At the DFT (r2SCAN) level, AgFeRh<sub>4</sub>AlGa [I-4m2, No. 119] (remark: doubtful: it includes the strain energy of another functional's geometry) shows a mixing enthalpy with respect to P4/mmm AgFeRh<sub>4</sub>Al<sub>2</sub> and P4/mmm AgFeRh<sub>4</sub>Ga<sub>2</sub> of -0.902 meV per atom.